First-principles data

DFT (PBEsol) gives B19 IrW a maximum distance from W to its first-shell neighbors of 2.787 Å.